{"compound": "N_O defect in amorphous InGaZnO4", "system": "four-coordinate oxygen site, bonds of 2.06, 2.21 and 2.24 Å to In and 2.16 Å to Zn before the defect is introduced", "method": "HSE", "remark": "a learned potential made the glass; not checked against measurements, and a related check on crystals missed; one site in one model; includes a lasting rearrangement of the glass", "E(+1/-1) - E_VBM [eV]": 1.24}
{"compound": "GaN", "system": "point defect Cr_Ga, spin magnetic moments of 3 and 4 μB in charge states 0 and -1, respectively", "method": "HISS", "remark": "this method missed its lab check", "E(0/-1) - E_VBM [eV]": 3.14, "E_CBM - E(0/-1) [eV]": 0.91}
{"compound": "4H-SiC", "space_group": "P63mc", "system": "Re on Si's site, on the hexagonal site of Si, net spin 1 μB at charge 0 and 0 μB at charge -1", "method": "r²SCAN", "remark": "this method missed its lab check", "E(0/-1) - E_VBM [eV]": 2.22, "E_CBM - E(0/-1) [eV]": 0.39}
{"compound": "anatase (TiO2)", "system": "vanadium replacing titanium", "method": "r²SCAN with HSE06 band edges", "remark": "less sure for a partly filled d or f shell; the host's gap is unsure; this method missed its lab check", "E(+1/0) - E_VBM [eV]": 2.50, "E_CBM - E(+1/0) [eV]": 1.14, "E(0/-1) - E_VBM [eV]": 3.00, "E_CBM - E(0/-1) [eV]": 0.64}
{"compound": "cadmoselite (CdSe)", "system": "point defect Sb_Cd", "method": "r²SCAN+rVV10 with HSE06 band edges + a hydrogenic model with r²SCAN's band mass", "remark": "spin-orbit coupling matters here, and is left out", "E(+1/0) - E_VBM [eV]": 1.57, "E_CBM - E(+1/0) [eV]": 0.02}
{"compound": "sapphire (Al2O3)", "system": "point defect Ca_Al, spin magnetic moments of 1 and 0 μB in charge states 0 and -1, respectively", "method": "r²SCAN", "remark": "this method missed its lab check", "E(0/-1) - E_VBM [eV]": 0.42, "E_CBM - E(0/-1) [eV]": 6.73}
{"compound": "α-Si3N4", "system": "point defect Ag_Si, at the 6c position, 4 × N at ⟨d⟩ = 1.74 Å", "method": "HSE", "remark": "less sure for a partly filled d or f shell; the host's gap may be too narrow", "E(+1/0) - E_VBM [eV]": 0.31, "E_CBM - E(+1/0) [eV]": 5.82, "E(0/-1) - E_VBM [eV]": 1.32, "E_CBM - E(0/-1) [eV]": 4.82, "E(-1/-2) - E_VBM [eV]": 2.14, "E_CBM - E(-1/-2) [eV]": 4.00}
{"compound": "interstitial Co solute atom in organically modified silicate glass (SiCOH) with two methyl groups to every three Si", "system": "averaged over cells with only the lowest-energy site of each counted", "method": "HSE06 on r²SCAN geometries", "remark": "not checked against measurements; the glass is a bond-switching model", "E(+2/+1) - E_VBM [eV]": 2.33, "E(+1/0) - E_VBM [eV]": 4.49, "E(0/-1) - E_VBM [eV]": 5.60}